With DFT-PBEsol, we obtain for the (100) face of tetragonal LaMnTiGe₂ [I4̄m2] (8.1 Å thick) (remark: doubtful) a surface energy of 1.75 J/m2. With DFT-r2SCAN, we obtain for a (010) thin film of LiFePb₂O₆ (thickness ≈ 8 Å, indices referred to the ordered cell, Hf substituted for the outermost Pb) a work function of 5.13 eV. Calculations on a sheet of InRhF6 [C2/m] (2 layers) with r²SCAN+D3(BJ) yield a cleavage energy of 0.30 J/m2. With DFT-HSE06, we obtain for monoclinic CsVAs₂S₇ [C2] a volume of 28.7 Å³/atom. Calculations on the (001) face of orthorhombic YbAuIn₂ [Cmcm] (15.0 Å thick) with MS-PBEl (remark: doubtful: it includes the strain energy of another functional's geometry) yield a surface energy of 0.98 J/m2. With DFT-HSE06, we obtain for the (110) face of orthorhombic LaIr₂Al₃ [Cmcm] (6.2 Å thick) a calculated band gap of 0.00 eV. Calculations on the (0001) face of trigonal Ni₂ZnAl₂ [P3̄m1] (14.6 Å thick) with MS-PBEl yield a work function of 4.27 eV. Calculations on the (110) face of orthorhombic YbBr₂ [Pnnm] (9.3 Å thick) with DFT-r2SCAN (remark: doubtful: two programs disagree under PBEsol; 4f levels left out) yield an ionization energy of 7.64 eV. With DFT-HSE06, we obtain for the (100) face of tetragonal Ba₂MgS₂I₂ [I4/mmm] (5.0 Å thick) an ionization energy of 6.25 eV. Calculations on tetragonal LaNi₂SnP [P4/nmm] with DFT-r2SCAN yield a volume of 18.1 Å³/atom. With DFT-r2SCAN, we obtain for monoclinic InAu₂SnBi [C2/m] a volume of 25.3 Å³/atom. With DFT-HSE06, we obtain for a neutral vacant Ga site (VGa) (site 1 of 3) in a sheet of ordered In₀.₂₅Ga₀.₇₅Se (32-atom host supercell) (remark: doubtful) a work function of 6.09 eV. Calculations on a Ga substitutional on In (GaIn) in tetragonal TiAuIn₂ [P4/mmm] (1 in every 16 substituted) with DFT-HSE06 yield a substitution energy of -0.20 eV. Calculations on monoclinic ordered Hf₂.₅Ti₀.₅MoC₂N₂ [C2] with DFT-PBEsol yield a volume of 11.2 Å³/atom. Calculations on Ba2Sr2Ca3 [P-1] with r²SCAN-L yield a density of states within about 0.2 eV of the Fermi level of 1.370 states/eV per atom. With DFT (LDA), we obtain for Hg substituting for Zn (next to 6 Cu and 6 Zn) in Cu4Zn5 [I4/mmm] (1 in 15) a density of states within about 0.4 eV of the Fermi level of 0.230 states/eV per atom.